LDA run on ScVS2Se2 in No. 156 finished: magnetization M = 0.13 Bohr magnetons per atom
PBE run on ordered Ge0.875Si0.125 in No. 156 finished: lattice parameter a = 4.036 angstrom, c-axis length = 13.24 angstrom, mass density = 4.770 g/cm³, avg. NN distance r_NN = 2.461 angstrom
HSE03 run on ordered Sn0.125Si0.375Ge0.5 in No. 115 finished: theoretical band-gap energy = 0.62 eV
PBEsol run on MnTi2PbO6 in No. 146 finished: mean atomic volume = 11.5 Å³ per atom
PBE run on VTaTiC3 in P3m1 (remark: doubtful: it includes the strain energy of another functional's geometry) finished: E_form = -0.69 eV/atom
PBEsol run on ordered Hf0.5Zr0.5O2 in No. 7, +0.5% biaxial strain in the (010) plane (remark: without LO-TO splitting) finished: highest optical phonon frequency at Γ = 746 cm^-1
PBEsol run on WTeMo2O12 in No. 75, -1.5% biaxial strain in the (100) plane (remark: doubtful) finished: effective mass of electrons = 0.22 mₑ
TPSS run on WTi2VS8 in No. 35 finished: DOS near E_F (about ±0.4 eV) = 0.623 states/eV per atom
RPBE run on Mo2SeTe3, sheet, +0.5% uniaxial strain in its plane, at right angles to a shortest lattice vector (remark: doubtful) finished: electron affinity χ = 3.48 eV
GLLB-SC run on ZrBr4 in No. 13, on the lattice of ZrCl4 (remark: doubtful: the result may have an error that comes from the set-up or the analysis) finished: effective mass of electrons = 1.20 mₑ
PBEsol run on TiMoC in No. 156 finished: DOS near E_F (about ±0.2 eV) = 0.633 states/eV per atom, ⟨v_F⟩ = 2.080 10⁵ m/s, isotropically averaged Drude plasma energy = 2.300 eV, intraband plasma energy for polarisation parallel to the basal plane = 2.278 eV, c-axis unscreened plasma energy = 2.343 eV, direction-averaged ρλ = 19.02 10⁻¹⁶ Ω m²
PBEsol run on ordered In0.75Ga0.25P in No. 215, -2.4% uniaxial strain along [110] finished: mean atomic volume = 23.7 Å³ per atom